Computed values

| Crystal | Symmetry | Case | Method | Remark | Ballistic conductance projected onto the under-coordinated atoms, normalised to the total [%] |
|---|---|---|---|---|---|
| tetragonal Ru2Al3 | I4/mmm, tetragonal | freestanding [110]-oriented nanowire, 1.09 nm in diameter,, 30 atoms per repeat, as Al18Ru12, 300 K, current along the wire, by projection on atomic spheres | r2SCAN meta-GGA | magnetic here, unlike the bulk, perhaps spuriously; functionals differ widely on its moments; its moments gain little, and may vanish with more k-points | 86.0 |